DFT results

formula  symmetry  system  functional  remark  result
As on Ga's site with added H near the interface of Al2O3 on As-terminated In0.5Ga0.5As(001)  -  top interface Al2O3/In0.5Ga0.5As(001) with As termination, no. 1, 8.3 Å on the In0.5Ga0.5As side  HSE  one site in one model; not checked against measurements  binding energy (positive if bound) relative to a free H atom (charge 0 before and after) 1.76 eV
splitting of surface-bound TiI into titanium and iodine adatoms on the Si-terminated (021) face of TiSi2 in the C49 structure (a axis shortest, b axis longest)  -  -  harmonic transition-state theory on r²SCAN+rVV10//rev-vdW-DF2  the same calculation in rev-vdW-DF2 missed its lab check on barriers; the surface itself rearranges  log10 of the forward rate constant in s⁻¹ (200 °C) 3.2; log10 of the forward rate constant in s⁻¹ (300 °C) 4.8; log10 of the forward rate constant in s⁻¹ (400 °C) 5.9; log10 of the backward rate constant in s⁻¹ (300 °C, per site at unit coverages) 9.2
Si–N bond-breaking reaction between H3PO4 and Si(NH2)2(OH)-N(SiH3)2 (silicon nitride in the cluster approximation) under aqueous conditions  -  3 additional explicit H₂O, etchant at 1 mol L⁻¹, associative reaction path  ωB97M-V/SMD//B3LYP-D4  this method missed its lab check; the change with temperature is unreliable; probably overstates the barrier, as another protonated group would leave first; ωB97M-V's Si-N barriers are far below those from measured etch rates  Gibbs energy barrier at 80 °C (largest rise from the reactants or any minimum reached first, even off the path) 55.7 kJ/mol; log10 of the Eyring rate per bond in s⁻¹ (80 °C, 1 mol/L of etchant) 4.6; Gibbs energy barrier at 160 °C (largest rise from the reactants or any minimum reached first, even off the path) 56.5 kJ/mol; log10 of the Eyring rate per bond in s⁻¹ (160 °C, 1 mol/L of etchant) 6.1
α-cristobalite SiO2(101) slab with single (Q3) silanols at a coverage of 4.9 nm⁻²  -  C atom (in C2H7HfO3Zn; bonded to 3 H and C) of the adsorbed product of the step Hf-O-H* + ZnEt2 → Hf-O-ZnEt* + C2H6 (earlier: HfCl4 binds at O-H and loses Cl as HCl, then H2O replaces the grafted group's Cl with OH, releasing HCl (three times)), surface coverage 0.61 nm⁻²  r²SCAN+rVV10  the product may have lower forms  shortest bond length C-H 1.09 Å; longest bond length C-H 1.10 Å; bond length C-C 1.53 Å; height above the adsorbate-free surface's top heavy atom 1.6 Å
one Pb atom on free-standing monolayer h-BN with a 21.8° tilt boundary of pentagons and heptagons, with B-B bonds  -  -  HSE06+rVV10 on r²SCAN+rVV10 geometries  the same calculation in r2SCAN+rVV10 missed its lab check  binding energy (at its deepest site, against the free atom, positive if bound) 0.63 eV; energy relative to the free atom (at the transition state for passing through) 6.84 eV; energy relative to an adatom on the pristine sheet (at its deepest site) -0.12 eV; energy relative to an adatom on the pristine sheet (at the transition state for passing through) 7.35 eV
Al at Ti's lattice site in an m-HfO2(010) stack between TiN(001) electrodes, excess O 3.7 nm⁻²  -  electrode termination layer at interface 1, bonded to 5 N and 1 O atoms, sheet density 9.4×10¹³/cm²  r²SCAN  one site in one model; not checked against measurements  formation energy at the electrode's Fermi level (against fcc Al and hcp Ti) 1.42 eV
Pd2Al3  P-3m1, No. 164  missing Pd atom (v_Pd)  r²SCAN  this method missed its lab check on diffusion in compounds  migration barrier (in the basal plane) 2.11 eV; activation energy of diffusion, formation plus migration (in the basal plane, stoichiometric crystal at 300 °C) 3.18 eV
amorphous phase of InGaZnO4 (3 K/ps quench)  -  O atom (bonded to 2 In and 2 Zn; 2.64 Å from the defect) at an O vacancy holding one H (charge -1; as H on metal; the missing O was bonded to 3 In; nearest metals In at 1.6 Å, In at 2.1 Å, In at 2.2 Å, Ga at 2.9 Å and Ga at 3.5 Å)  r²SCAN  not checked against measurements; a learned potential made the glass; metals trap two of the electrons, and in HSE06 such forms are almost never as stable as charge +1; without the cell's charged background, about 0.2 eV higher per unit of positive charge; with the core hole its sign may differ  initial-state O 1s binding-energy shift (relative to its element's mean in the defect-free film) 0.28 eV; initial-state O 1s binding-energy shift (relative to the same atom without the defect) -0.09 eV
CH3N(CH2)CHO(ads) → CH3NCHO(ads) + CH2(ads) on Cu(111)  -  -  harmonic transition-state theory on optB88-vdW//rev-vdW-DF2  the same calculation in rev-vdW-DF2 missed its lab check on barriers  log10 of the forward rate constant in s⁻¹ (200 °C) 0.5; log10 of the forward rate constant in s⁻¹ (300 °C) 2.7; log10 of the forward rate constant in s⁻¹ (400 °C) 4.2; log10 of the backward rate constant in s⁻¹ (300 °C, per site at unit coverages) 4.7
SiCl/Rh(111)  -  1.01 nm² of surface per periodic cell  rev-vdW-DF2  -  work function (5.0 per nm²) 5.18 eV; mean Bader charge per adsorbate (5.0 per nm²) 0.82 e; work function (6.0 per nm²) 5.17 eV; mean Bader charge per adsorbate (6.0 per nm²) 0.81 e; work function (7.0 per nm²) 5.13 eV; mean Bader charge per adsorbate (7.0 per nm²) 0.81 e
gas-phase reaction Al(N(CH3)2)2(CH3O) → Al(N(CH3)2)2 + CH3O  -  -  a collision-limit estimate on PBE0-D3(BJ) with Lindemann falloff  not checked against measurements  log10 of an upper bound on the rate constant in s⁻¹ (300 °C, in 100 Pa of N2) -22.2
Zr impurity at the bcc-Mo Σ11(332)[1-10] STGB  -  preferred segregation site, areal solute density 1/0.93 nm⁻²  r²SCAN  -  shortest Zr-Mo distance from the solute 2.78 Å; Bader charge of the Zr solute 1.29 e; Voronoi volume of the Zr solute 19.0 Å³
H + V system (two neutral atoms in free space)  -  lowest state found, E(AB) − E(A) − E(B)  scalar-relativistic LDA  not checked against measurements  interaction energy (0.05 Å apart) 4680.1 eV; interaction energy (0.07 Å apart) 2980.2 eV; interaction energy (0.1 Å apart) 1774.9 eV; interaction energy (0.125 Å apart) 1257.3 eV; interaction energy (0.15 Å apart) 938.8 eV; interaction energy (0.2 Å apart) 576.7 eV
h-BN-like AlN with 4.17% B substitution on the cation sublattice, layers constrained to be planar  -  film constrained in plane to the (0001) net of the wurtzite phase, equibiaxial strain -3%, alloy modeled by one Al46B2N48 SQS  LDA  not checked against measurements  lattice constant a 2.975 Å; lattice constant c 4.672 Å
Cu2O(100) with 5.6 bridging OH/nm² (model of native copper oxide)  -  reaction [C2H5O]* + HfCl4 → Cl* + [C2H5O]HfCl3 at a full inhibitor layer of ethanol (bound by EtOH + OH* → C2H5O* + H2O; 5.6 per nm²), cell footprint 1.43 nm²  HSE06-D3(BJ)//r²SCAN+rVV10  not checked against measurements; other bonds change too  reaction energy (from the separated reactants to the adsorbed products) -1.37 eV
step in which adsorbed CH2CN and adsorbed O react to give adsorbed CHCN and adsorbed OH on W(110)  -  -  harmonic transition-state theory on optB88-vdW//rev-vdW-DF2  the same calculation in rev-vdW-DF2 missed its lab check on barriers  log10 of the forward rate constant in s⁻¹ (200 °C, per site at unit coverages) -4.1; log10 of the forward rate constant in s⁻¹ (300 °C, per site at unit coverages) -1.2; log10 of the forward rate constant in s⁻¹ (400 °C, per site at unit coverages) 0.9; log10 of the backward rate constant in s⁻¹ (300 °C, per site at unit coverages) 8.4
amorphous mixed oxide of indium, gallium and zinc in the atomic proportions 5:1:3  -  In atom (bonded to 5 O and 1 H; to 5 O without the defect; 2.05 Å from the defect) at interstitial H (charge -1; as H on metal; nearest metals In at 2.0 Å, In at 2.1 Å, In at 2.3 Å, Zn at 2.8 Å and Ga at 3.4 Å)  r²SCAN  such values missed their lab check, which had only other elements; a learned potential made the glass; usually not the lowest form at this charge  quadrupole coupling C_Q of ¹¹⁵In -125 MHz; field-gradient asymmetry η 0.87
Ga2O3 in the amorphous state  -  Ga atom (neighbours O at 1.93, 1.94, 1.98, 2.03 and 2.12 Å; nearest metal Ga at 2.99 Å; 4.5 Å from the defect) at an O vacancy (charge +1; the missing O was bonded to 3 Ga; nearest metals Ga at 1.7 Å, Ga at 1.9 Å, Ga at 2.1 Å, Ga at 3.0 Å and Ga at 3.5 Å)  HSE06 on r²SCAN geometries  a learned potential made the glass; this form is never the stable one in HSE06  net s spin on the atom (in its PAW sphere) 0.004 electrons; net p spin on the atom (in its PAW sphere) 0.005 electrons; net d spin on the atom (in its PAW sphere) 0.001 electrons
freestanding (-101)-oriented monoclinic Hf0.5Zr0.5O2 (P21/c) thin film with a thickness of 8 cation layers  -  cations ordered in alternating Hf and Zr planes, 3 HCl per surface, in-plane cell area 35 Å²  PBEsol on r²SCAN+rVV10 geometries  not checked against measurements; sensitive to the arrangement of H  magnitude of the difference between its faces' vacuum levels 0.01 eV
formation of ring-opened BBB* from cyclo[BBB]* on ruthenium (10-15)  -  -  RPBE//rev-vdW-DF2  -  activation barrier from the adsorbed reactant 0.25 eV
bare (100) face of TiN  -  WCl5 adsorbed on a full inhibitor layer of acetic acid (bound by AcOH → C2H3O2* + ½ H2; 5.6 per nm²), 1.78 nm² supercell, gas pressure 10 Pa  transition-state theory on optB88-vdW//r²SCAN+rVV10  not checked against measurements; each molecule is taken to wait as the bound ion; the adsorbed precursor is ionized, so this holds only at about one per cell; with estimated vibrations  log10 of the equilibrium fractional coverage by the intact molecule, ignoring reactions (400 °C) -4.0
AlMe2Cl adsorbed on bare Ta(110)  -  coverage 0.81 per nm², intact  r²SCAN+rVV10  at best metastable, as a reacted form is lower in r2SCAN+rVV10  net Bader charge on the adsorbate -0.64 e; work function change on adsorption -0.39 eV
S on Sn's site in free-standing monolayer SnS (puckered)  -  -  rev-vdW-DF2  the same atoms are lower as another defect; one charge is never the lowest in HSE06 (negative U); such values missed their lab check  transition level above valence band (+1/0) 0.10 eV; transition level below conduction band (+1/0) 1.40 eV; transition level relative to the vacuum level (+1/0) -4.69 eV; transition level above valence band (0/-1) 0.56 eV; transition level below conduction band (0/-1) 0.95 eV; transition level relative to the vacuum level (0/-1) -4.24 eV
indium gallium oxide (amorphous, 1 In per 1 Ga)  -  O atom (bonded to 2 In and 1 Ga at 1.86 to 2.17 Å), pristine structure from quench run 2  HSE06 on r²SCAN geometries  such values missed their lab check; a learned potential made the glass  quadrupole coupling C_Q of ¹⁷O 5.66 MHz
amorphous Ti5Si3  -  melt-quenched, atoms at rest  PBEsol + Kubo-Greenwood  the same calculation in r2SCAN missed its lab check on glasses; a learned potential made the glass  residual resistivity 198 μΩ cm
N penetration into Ir(111)  -  5.2 N/nm² (3/cell), weakest-bound adatom, surface → subsurface (≤ 2.15 Å deep), most stable site of each, rest on the surface  RPBE + harmonic transition-state theory on rescaled rev-vdW-DF2 geometries and vibrations  not checked against measurements; metastable, as a structure with two adatoms bonded lies lower  log10 of the rate constant in s⁻¹ (200 °C) -11.5; log10 of the rate constant in s⁻¹ (300 °C) -7.3; log10 of the rate constant in s⁻¹ (400 °C) -4.3
clean Si0.75Ge0.25(001)-2×1, strained to the lattice of Si (−1.0%)  -  reaction PH3(g) → PH2* + H* (dissociative adsorption) at the two atoms of one dimer (bare Ge and bare Ge), 2.36 nm² cell  transition-state theory on rev-vdW-DF2//r²SCAN+rVV10  r2SCAN+rVV10 missed its lab check on barriers; one random arrangement of the alloy  log10 of the rate of crossing the barrier in s⁻¹ (from the gas at 1 Torr, per free site, 400 °C) 1.8; log10 of the rate of crossing the barrier in s⁻¹ (from the gas at 1 Torr, per free site, 600 °C) 2.0; log10 of the rate of crossing the barrier in s⁻¹ (from the gas at 1 Torr, per free site, 800 °C) 2.1; log10 of the rate of crossing the barrier in s⁻¹ (from the gas at 1 Torr, per free site, 1000 °C) 2.3
Na + Hg system (two neutral atoms in free space)  -  interaction energy as a fraction of the bare internuclear repulsion, lowest state identified  scalar-relativistic r²SCAN  not checked against measurements  screening function (0.6 Å apart) 0.0352; screening function (0.7 Å apart) 0.0243; screening function (0.8 Å apart) 0.0172; screening function (0.9 Å apart) 0.0124; screening function (1 Å apart) 0.00902; screening function (1.1 Å apart) 0.00655
amorphous Ta2O5 with 4.7 OH per nm²  -  reaction Mo(cht)(CO)3 → Mo(cht)(CO)2* + CO (Mo(cht)(CO)3 = tricarbonyl(cycloheptatriene)molybdenum), 1.27 nm² cell  r²SCAN+rVV10  this method missed its lab check on barriers; one patch of a glass that a learned potential made; other bonds change too; the slab has a lower form  activation barrier (from the adsorbed state) 1.55 eV; transition-state energy (relative to the separated reactants) 0.14 eV
Ba3Ge2N2  P21/m  r2SCAN structure, axes b < a < c  PBEsol + Boltzmann transport with a constant mean free path  the same calculation in r2SCAN missed its lab check; without dispersion, so weakly bound layers or chains may lie too far apart; a component's sign depends on the scattering that is assumed; so anisotropic that a polycrystal's value can lie far from the mean; numerically unsure, as it hardly conducts in one direction  ordinary weak-field Hall coefficient at 295 K (negative if electron-like) (averaged over directions) -9.29 ×10⁻¹⁰ m³/C
polar orthorhombic (Pca21) ZrO2 with Ti on 6.25% of the cation sites  -  coherent with the (001) plane of the polar phase at +2% biaxial strain, in its own most stable orientation, one SQS supercell (Zr30Ti2O64)  r²SCAN+rVV10  not checked against measurements  energy relative to the polar Pca21 film -11.0 meV per formula unit
corundum (aluminum oxide)  -  O interstitial (O_i), charge +1, spin 1/2, about C1 symmetry, nucleus: O with 4 Al at 1.88 to 1.94 Å, 2.3 Å from the atom with the most spin  r²SCAN on HSE06 geometries  -  quadrupole coupling eQVzz/h of ¹⁷O -2.61 MHz; net spin on the atom (in its Voronoi cell) 0.040 electrons